The recoil ejection of InF from the surface of F-for-OH exchanged (3.4 nm⁻²) reconstructed amorphous InGaZnO4 with OH (outward-normal kick to the whole InF group, 4 In-O and 1 In-F bonds to the surface, In 1.99 Å below the highest atom, 1.16 nm² cell, 0 K) was studied in r²SCAN molecular dynamics (remark: not checked against measurements; may be off, as the trajectory didn't conserve energy well; a learned potential made the glass), where its estimated kinetic energy of outward center-of-mass motion of escaped InF2(OH) for a recoil of 8.959 eV equals 0.09 eV.